Within r²SCAN, an In atom (bonded to 4 O; 3.31 Å from the defect) at an O vacancy with one H 3.4 Å away (charge -1; as H on metal; the missing O was bonded to 3 In and 1 Ga; the metals nearest to the vacant site are In at 1.5 Å, In at 2.0 Å, Ga at 2.2 Å, In at 3.3 Å and Ga at 3.6 Å) in amorphous ternary oxide containing indium and gallium in a mole ratio of 1 to 1 (remark: such values missed their lab check, which had only other elements; a learned potential made the glass; metals trap two of the electrons, and in HSE06 such forms are almost never as stable as charge +1) is found to have a C_Q(¹¹⁵In) of 417 MHz and an electric field gradient asymmetry parameter of 0.57.

An O atom (bonded to 3 In, 1 Ga and 1 Zn; to 3 In and 1 Ga without the defect; 2.82 Å from the defect) at an O vacancy holding one H (charge -1; as H on metal; the missing O was bonded to 3 In and 1 Zn; nearest metals In at 1.9 Å, Zn at 2.2 Å, In at 2.3 Å, In at 2.5 Å and Ga at 3.2 Å) in amorphous oxide with a metal composition of In:Ga:Zn = 4:1:1 was studied in r²SCAN (remark: such values missed their lab check; a learned potential made the glass; it may ionize in a larger cell; metals trap two of the electrons, and in HSE06 such forms are almost never as stable as charge +1), where its electric quadrupole coupling constant C_Q of the O-17 nucleus equals -1.88 MHz and its electric field gradient asymmetry parameter equals 0.69.

The reaction Hf-O + H2 → Hf-H + H-O of one molecule with one Hf-O bond in glassy HfAl₂O₅ (one Hf–O bond (2.09 Å, chosen for a low saddle-point energy), Hf under attack 6-fold coordinated by O, leaving O shared by 2 Al and 1 Hf at 99° and 111° to the bond) was studied in r²SCAN+rVV10 (remark: this method missed its lab check on reaction energies; a learned potential made the glass; other bonds change too; the search is unsure in glasses with a metal; the attacked bond doesn't fully break), where its free energy change of the reaction at 25 °C with every gaseous species at 1 bar equals 1.56 eV, its free energy change of the reaction at 400 °C with every gaseous species at 1 bar equals 2.06 eV and its free energy change of the reaction at 900 °C with every gaseous species at 1 bar equals 2.73 eV.

Ca on Y's site next to N on O's site in cubic Y2O3 in Ia-3 (charge -1, spin 1/2, on the Y site with 6 O at a mean 2.28 Å, about C1 symmetry) was studied in DD-PBE0 on HSE06 geometries, where its spin population summed over all Ca atoms equals 0.03 electrons, its spin population summed over all N atoms equals 0.88 electrons, its spin population summed over all O atoms equals 0.09 electrons and its spin population summed over all Y atoms equals -0.01 electrons.

O-vacancy defect in a-In-W-Zn-O of metal composition In:W:Zn = 3:1:2 (atomic) (average over 5 sites, each O site surrounded by 2 In + 2 Zn) was studied in HSE06 (remark: a learned potential made the glass; probably too shallow; leaves out levels buried in the valence band; some of its traps are shallow in r2SCAN, and may ionise in a larger cell), where its ε_def − E_CBM (occupied Kohn-Sham level), q = 0 equals -1.97 eV.

The etch step (*Ge)2(*GeH)Si(OH) + HCl(g) → (*Ge)2SiCl(OH) + *GeH2 (HCl breaking the Si-Ge dimer bond) on Si0.5Ge0.5(100), with OH on each dimer's Si and H on its Ge, on alternate sides of the row (at the Si that starts bonded to O at 1.66, Ge at 2.39, Ge at 2.39 and Ge at 2.46 Å, whose 2.46 Å bond breaks, 1.22 nm² cell) was studied in r²SCAN+rVV10 (remark: not checked against measurements; one random arrangement of the alloy), where its adsorption energy E_ads before reaction (negative = exothermic) equals -0.47 eV and its energy of the product state with respect to the non-interacting reactants equals -1.03 eV.

Al on Si's site next to Al on Si's site in 4H-SiC in P63mc (4H polytype, charge 0, spin 1, on the quasi-cubic site of Si and the quasi-cubic site of Si, about Cs symmetry, nucleus: C with 2 Si at 1.83 to 1.84 Å and 2 Al at 1.98 to 1.99 Å, with the most spin) was studied in PBEsol on HSE06 geometries (remark: the ground state is unsure; probably depends on the cell's size), where its ¹³C Fermi contact term a equals 6.26 MHz, its ¹³C anisotropic hyperfine parameter b (A∥ = a + 2b) equals 7.52 MHz and its site spin magnetisation (Voronoi-cell integration) equals 0.233 electrons.

the reaction SiHCl3* → SiHCl2* + Cl* on Si-terminated PtSi(011) (axes b < a < c) precovered with 3.8 PF3 per nm² (lateral cell area: 1.58 nm²) was studied in rev-vdW-DF2 (remark: the layer has a lower arrangement that the search missed; the barrier may be too high, as the path starts above the reactants' lowest state; the layer rearranges into a higher form than its reference, and a lower one may exist; the saddle is mainly another motion than the bond's breaking), where its TS Si···Cl distance (bond cleavage) equals 2.11 angstrom, its rigid-slab imaginary frequency at the first-order saddle point, given as a positive number equals 104 cm-1, its Bader charge on the adsorbate in the transition state (net) equals -0.23 e and its zero-point energy contribution to the forward activation barrier equals -0.02 eV.